First-principles data

Within PBEsol, a single Cu adatom on Ru(0001) with Cr in a quarter of its top layer (remark: the added element's arrangement is assumed) is found to have a d(ad–Cr), shortest, most stable site of 2.42 Å, a height above the topmost atom of the clean surface at the most stable adsorption site of 1.83 Å, a Bader charge at the preferred adsorption site of -0.04 e and a size of the adatom's Hirshfeld spin moment at its lowest-energy binding site of 0.00 μ_B.